{"formula": "Si-terminated TaSi₂(101̄2) surface with one Si atom at 0.4 Å depth replaced by Ti", "xc": "rev-vdW-DF2", "remark": "this method missed its lab check on pure metals", "substitutional energy of Ti at the Si site (μ_Ti and μ_Si from the pure solids) [eV]": 0.92, "energy of the impurity at this site relative to the same kind of site 4.2 Å deep (negative means more stable here) [eV]": 0.00}